{"compound": "LiZrIrSi", "space_group": "No. 216", "method": "DFT-PBEsol", "heat of formation [eV per atom]": -0.8}
{"compound": "Tl2BaCd2O4", "space_group": "No. 12", "method": "DFT-HSE06", "lowest Γ-point phonon frequency excluding acoustic modes (imaginary reported as negative) [cm-1]": 12.15}
{"compound": "Sn2Si3C4Ge", "space_group": "R3m", "system": "at 6 GPa", "method": "DFT-PBEsol", "remark": "without LO-TO splitting", "highest Γ-point phonon frequency [cm-1]": 854}
{"compound": "Sc4AuAg3", "space_group": "No. 123", "method": "DFT-r2SCAN", "remark": "doubtful", "intrinsic resistivity at 300 K [micro-ohm cm]": 27}
{"compound": "ordered CdS0.75Se0.25", "space_group": "No. 139", "method": "DFT-PBEsol", "heat of formation [eV per atom]": -0.5}
{"compound": "YInSe3", "space_group": "No. 160", "method": "rev-vdW-DF2", "lowest Γ-point phonon frequency excluding acoustic modes (imaginary reported as negative) [cm-1]": 29.21}
{"compound": "Hf2MoIn", "space_group": "No. 123", "method": "DFT-HSE06", "bulk modulus B [GPa]": 131}
{"compound": "SiSe2", "space_group": "No. 164", "method": "vdW-DF3-opt2", "lowest Γ-point phonon frequency excluding acoustic modes (imaginary reported as negative) [cm-1]": 126.5}